DFT results

Mo in Im-3m, freestanding (110) thin film (t = 2.9 nm), 13 monolayers by DFT (r2SCAN) -> optimized spacing between layers 1 and 2, counted from the top surface 2.124 Å, optimized spacing between layers 2 and 3, counted from the top surface 2.243 Å, optimized spacing between layers 3 and 4, counted from the top surface 2.232 Å
CoSi in P213, free-standing 0.66 nm thick (100) film, 12 atomic layers, both faces Co/Si-terminated and cut 0.87 Å above the next Co/Si layer, with 5.2 O atoms/nm² adsorbed in an ordered layer on the top face by DFT (r2SCAN) (remark: magnetic here, unlike the bulk, perhaps spuriously) -> optimized spacing between layers 1 and 2, counted from the top surface 0.001 Å, optimized spacing between layers 2 and 3, counted from the top surface 0.415 Å, optimized spacing between layers 3 and 4, counted from the top surface 0.490 Å
RhAl in Pm-3m, freestanding (110) thin film (t = 1.05 nm), 5 atomic planes, ordered array of 8 F adatoms per nm² on the upper surface by DFT (r2SCAN) -> optimized spacing between layers 1 and 2, counted from the top surface 2.154 Å, optimized spacing between layers 2 and 3, counted from the top surface 2.083 Å, optimized spacing between layers 3 and 4, counted from the top surface 2.106 Å
Ru in P6_3/mmc, freestanding (10-10) thin film (t = 0.7 nm), 6-layer slab, Ru-terminated on both sides with an as-cut outer interlayer spacing of 0.78 Å, ordered H adlayer on the top surface at 8.7 atoms/nm² by DFT (r2SCAN) (remark: magnetic here, unlike the bulk, perhaps spuriously) -> optimized spacing between layers 1 and 2, counted from the top surface 0.731 Å, optimized spacing between layers 2 and 3, counted from the top surface 1.598 Å, optimized spacing between layers 3 and 4, counted from the top surface 0.712 Å
Rh in Fm-3m, freestanding (111) thin film (t = 1.76 nm), 8 atomic planes, ordered array of 8 O adatoms per nm² on the upper surface by DFT (r2SCAN) (remark: magnetic here, unlike the bulk, perhaps spuriously) -> optimized spacing between layers 1 and 2, counted from the top surface 2.253 Å, optimized spacing between layers 2 and 3, counted from the top surface 2.184 Å, optimized spacing between layers 3 and 4, counted from the top surface 2.199 Å
Cu in Fm-3m, freestanding (111) thin film (t = 1.45 nm), 7 monolayers by DFT (r2SCAN) -> optimized spacing between layers 1 and 2, counted from the top surface 2.048 Å, optimized spacing between layers 2 and 3, counted from the top surface 2.063 Å, optimized spacing between layers 3 and 4, counted from the top surface 2.068 Å
CoAl in Pm-3m, freestanding (110) thin film (t = 1.2 nm), 6 atomic planes, ordered array of 8.9 Cl adatoms per nm² on the upper surface by DFT (PBEsol) -> optimized spacing between layers 1 and 2, counted from the top surface 1.991 Å, optimized spacing between layers 2 and 3, counted from the top surface 1.994 Å, optimized spacing between layers 3 and 4, counted from the top surface 1.998 Å
RuAl in Pm-3m, freestanding (111) thin film (t = 0.78 nm), 9-atomic-layer slab, Al termination on both surfaces, ordered O overlayer adsorbed on the upper one at a coverage of 6.5 atoms/nm² by DFT (r2SCAN) -> optimized spacing between layers 1 and 2, counted from the top surface 0.665 Å, optimized spacing between layers 2 and 3, counted from the top surface 1.033 Å, optimized spacing between layers 3 and 4, counted from the top surface 0.783 Å
NiAl in Pm-3m, freestanding (110) thin film (t = 1.42 nm), 7 monolayers by DFT (r2SCAN) -> optimized spacing between layers 1 and 2, counted from the top surface 2.016 Å, optimized spacing between layers 2 and 3, counted from the top surface 2.013 Å, optimized spacing between layers 3 and 4, counted from the top surface 2.032 Å
Al in Fm-3m, freestanding (111) thin film (t = 0.69 nm), 3 atomic planes, ordered array of 7.3 H adatoms per nm² on the upper surface by DFT (r2SCAN) (remark: the adsorbed layer is unstable against desorbing as molecules) -> optimized spacing between layers 1 and 2, counted from the top surface 2.255 Å, optimized spacing between layers 2 and 3, counted from the top surface 2.310 Å
MoP in P-6m2, freestanding (0001) thin film (t = 1.11 nm), 7 atomic planes, top and bottom surfaces terminated by phosphorus by DFT (r2SCAN) -> optimized spacing between layers 1 and 2, counted from the top surface 1.539 Å, optimized spacing between layers 2 and 3, counted from the top surface 1.634 Å, optimized spacing between layers 3 and 4, counted from the top surface 1.568 Å
Al3Sc in Pm-3m, freestanding (111) thin film (t = 3.07 nm), 13 monolayers by DFT (r2SCAN) -> optimized spacing between layers 1 and 2, counted from the top surface 2.422 Å, optimized spacing between layers 2 and 3, counted from the top surface 2.386 Å, optimized spacing between layers 3 and 4, counted from the top surface 2.365 Å